First-principles data

orthorhombic zinc monoarsenide(001), 3.8 Å thick film; rev-vdW-DF2; ionization energy 4.85 eV
Ge3Si2C [P3m1], neutral O interstitial, 24-atom cell, from the pure elements; LAK (remark: doubtful: it includes the strain energy of another functional's geometry); formation energy -3.43 eV